DFT results

Th3SeS2 [P-6m2] was studied in r2SCAN, where its formation energy equals -1.76 eV/atom. AgCo2InTe6 [Cm] was studied in r2SCAN+rVV10, where its formation energy equals -0.10 eV/atom. Within r2SCAN, Fe2Ga4Al [P4/mbm] is found to have a formation energy of -0.06 eV/atom. Cs4Ag2TiWS8 [C2] was studied in HSE06, where its formation energy equals -1.08 eV/atom. Within r2SCAN, V5B4 [I4/mmm] is found to have a formation energy of -0.79 eV/atom. Within r2SCAN+U, Cr2SiO4 [Fddd] is found to have a formation energy of -2.38 eV/atom. Sn2SbO6 [P-6c2] was studied in r2SCAN+rVV10, where its formation energy equals -1.56 eV/atom. Within r2SCAN+rVV10, Zn2SiO3Se [Pbcm] is found to have a formation energy of -1.94 eV/atom. FeTiB2O6 [C2/c] was studied in r2SCAN+U, where its formation energy equals -2.52 eV/atom. Ta2Zn4N [P3] was studied in r2SCAN, where its formation energy equals -0.40 eV/atom. Within r2SCAN+rVV10, MgSn2Sb2 [P1] is found to have a formation energy of -0.13 eV/atom. CaSc2Si2 [P42/mnm] was studied in r2SCAN, where its formation energy equals -0.61 eV/atom.